{"compound": "Zn₄PS₂Cl", "space_group": "I4̄2m, tetragonal", "method": "HSE", "calculated band gap [eV]": 2.8}
{"compound": "Sr₂NiO₄", "space_group": "I4/mmm, tetragonal", "method": "r²SCAN", "ρ [g/cc]": 5.57, "E_compound − E_competing phases [meV/atom]": 56, "E_coh per atom [eV/atom]": 4.99, "DOS(E_F) [per eV per atom]": 0.63}